gallium zinc oxide (amorphous, 1 Ga per 1 Zn), Zn atom (with a share of the trapped electrons; neighbours O at 1.95, 1.96 and 2.50 Å; nearest metal Ga at 2.34 Å; 2.27 Å from the defect) at interstitial H (charge -1; as a hydroxyl; nearest metals Zn at 2.2 Å, Zn at 2.3 Å, Zn at 2.4 Å, Zn at 2.5 Å and Zn at 2.8 Å); HSE06 ΔSCF on r2SCAN geometries (remark: not checked against measurements; a learned potential made the glass; metals trap two of the electrons; includes a lasting rearrangement of the glass; without the cell's charged background, about 0.2 eV higher per unit of positive charge); Zn 2p XPS binding energy shift vs. the mean over Zn atoms in the defect-free film 0.20 eV